Calculations on BiMoN<sub>3</sub> (space group Cmcm) with WC (remark: without LO-TO splitting) yield a top optical phonon of 867 cm⁻¹.
Calculations on K<sub>2</sub>O<sub>6</sub>Rb<sub>2</sub>SSe (space group P3m1) with hybrid DFT (HSE06) (remark: doubtful: it includes the strain energy of another functional's geometry) yield an energy of mixing from K4SeSO6 and Rb4SeSO6 in the P3m1 structure of -3.461 meV/atom.